Calculated properties

formula & space group & theory & degree of elongation of the equilibrium particle shape & equilibrium morphology flatness & area fraction of the dominant facet family in the Wulff shape [%] & weighted surface energy γ̄ (Wulff shape) [J/m2] & E_f of a 5 nm nanoparticle [eV atom⁻¹] & sphericity of the equilibrium crystal shape \\
\hline
orthorhombic Tm2Te5 & Cmcm & r2SCAN+D4 & 1.01 & 2.55 & 55 & 0.28 & -1.047 & 0.79 \\